Computed values

Formula & Symmetry & System & Theory & Result \\
\hline
BaNi$_{3}$Zn$_{2}$ & P6/mmm & - & OFR2 & density of states within about 0.4 eV of the Fermi energy 0.520 states/eV per atom \\
Rh$_{2}$NiZn$_{3}$ & P-3m1 & (10-10)-oriented surface, 7.2 Å slab & r2SCAN+rVV10 & electron work function 4.70 eV \\
PtNi$_{3}$Al$_{4}$ & I4/mmm & (100)-oriented surface, 6.2 Å slab & BEEF-vdW & electron work function 4.94 eV \\
Cs$_{2}$RbI$_{3}$ & Immm & - & SevenNet-0 (machine-learned potential) & volume per atom 57.2 Å3/atom \\